Computed values

Ca₂Rb₃Cl₇ (space group No. 139) by revPBE+D3(BJ) => average electron effective mass 0.46 m₀
Hf₂MgO₅ (space group No. 63), +2.25% uniaxial strain along [001] by DFT (PBE) => average electron effective mass 0.47 m₀
GeSi₁₃ (space group No. 160), +2% biaxial strain in the (0001) plane by GFN1-xTB (tight binding) => average electron effective mass 0.35 m₀
HfZrO4 (space group P-4m2), +3% uniaxial strain along [001], other dimensions held by DFT (PBE) => average electron effective mass 0.97 m₀
Al₂InYO₆ (space group No. 155) by DFT (PBE) => average electron effective mass 0.34 m₀
La2YAlO6 (space group Pm) by MS2 => average electron effective mass 0.55 m₀
ZrSiC2 (space group P3m1) by DFT (PBEsol) (remark: doubtful) => average electron effective mass 0.77 m₀
cubic sodium niobate by PBE+SOC => average electron effective mass 0.40 m₀
Hf₃Zr₃N₈ (space group No. 166) by DFT (PBEsol) => average electron effective mass 0.24 m₀
Sb₄Se₃S₃ (space group No. 31), -2.4% biaxial strain in the (010) plane by DFT-LDA (remark: doubtful: the k-points may have missed a band edge, or a crossing of bands) => average electron effective mass 0.34 m₀
Sn₄S₅Se₃ (space group No. 8), -1.5% biaxial strain in the (001) plane, other dimensions held by DFT (PBEsol) => average electron effective mass 0.34 m₀
Al₅InP₆ (space group No. 8) by DFT (PBE) (remark: doubtful) => average electron effective mass 0.35 m₀
chalcopyrite zinc germanium arsenide (space group No. 122) by DFT (r2SCAN) => average electron effective mass 0.04 m₀
GeSi₄C₅ (space group No. 119) by DFT (r2SCAN) (remark: doubtful) => average electron effective mass 0.29 m₀
Mg₂PI (space group No. 160) by PBEsol+D3(BJ) => average electron effective mass 0.18 m₀
Sn2SeTe, sheet by DFT (PBEsol) => average electron effective mass 0.07 m₀